DFT results

## tetragonal Ti2Co3Al (P4/mmm)
PET-OMat-S (machine-learned potential) results
softest optical mode frequency at q = 0 (negative if unstable): 125.7 1/cm